First-principles data

1. (100)-oriented Si slab with a 2×1 reconstruction and every dimer atom singly terminated by Br, one impact of a neutral 25 eV Xe atom, polar angle 0°, aim 0.1 Å from highest Si, trajectory clearing Br at 2.1 Å above the top by 0.77 Å and Si at the top by 0.10 Å, T_slab = 0 K, at F_max on the projectile: r²SCAN+rVV10 on r²SCAN geometries (remark: not checked against measurements; one trajectory, not a mean) potential energy (relative to the slab at rest and the projectile far away) 9.67 eV